DFT results

rev-vdW-DF2 gives Au/1H-NbS₂ monolayer with one upper-face S monovacancy (one Au atom, no substrate) (where it lands from below) (remark: the same calculation in r2SCAN+rVV10 missed its lab check) a height above the mid-plane of the sheet of -1.85 Å.

HISS gives oxygen vacancy with 2 incorporated hydrogen atoms near the interface of amorphous Al₂O₃ on amorphous InGaZnO₄ (0.2 Å into the amorphous InGaZnO4 from interface 1) (remark: one site in one model; a lower structure may be missing; the passivant doesn't stay bonded at the defect; an unsure charge correction; its depth differs with its charge; not checked against measurements) a total detachment energy of 2 H to free atoms, Fermi level at the valence band edge of amorphous InGaZnO₄ of 11.46 eV and a total energy gain from adding 2 free H atoms, with the Fermi level in the middle of the gap of amorphous InGaZnO₄ of 7.90 eV.